- Ge2MoV2 [P4/mbm]: PET-OMAD-S (machine-learned potential) lowest optical phonon at the zone centre (negative if imaginary) 83.67 cm⁻¹
- Au2Ga2Pt3 [R-3m]: PBEsol lowest optical phonon at the zone centre (negative if imaginary) 60.97 cm⁻¹